Simulation summary

crystal & symmetry & system & functional & remark & ratio to the clean film's ballistic conductance (along the same crystal direction) \\
\hline
Rh & Fm-3m & free-standing (111) nanofilm (thickness 1.76 nm), 8 atomic planes, ordered array of 8 O adatoms per nm² on the upper surface, at 300 K, current flow in the [1-21] direction & PBEsol on rescaled r²SCAN geometries & not checked against measurements; functionals differ widely on its moments; for the clean film: the relaxation wasn't fully converged & 0.902 \\
Ir & Fm-3m & free-standing (110) nanofilm (thickness 1.09 nm), 8 atomic planes, ordered array of 9.5 F adatoms per nm² on the upper surface, at 300 K, current flow in the [1-10] direction & RPBE on rescaled r²SCAN geometries & not checked against measurements; functionals differ widely on its moments; for the clean film: a lower magnetic state may have been missed & 0.802 \\